DFT results

When an unsupported 6-cation-layer Hf0.5Zr0.5O2 (001) slab cleaved from the monoclinic P21/c phase (Hf and Zr in alternate planes, 2×1 cell, bare, doped with 1 La for Hf and 1 interstitial H per 53 Å² cell, dopants in the outermost cation layer at the face with the lower vacuum level before doping) is calculated with LDA on r2SCAN+rVV10 geometries (remark: the same calculation in r2SCAN+rVV10 missed its lab check), the segregation energy from the film's middle (negative if favorable) is -2.639 eV per La. When an isolated slab with 6 metal-atom layers built from bulk P42/nmc ZrO2 in the (101) orientation (indexed on a 3.6 × 3.6 × 5.2 Å cell, bare, doped with 1 La for Zr and 1 F for O per 45 Å² cell, dopants in the second cation layer) is calculated with one-shot HSE06 on r2SCAN+rVV10 orbitals and geometries (remark: the same calculation in r2SCAN+rVV10 missed its lab check), the segregation energy from the film's middle (negative if favorable) is -0.428 eV per La.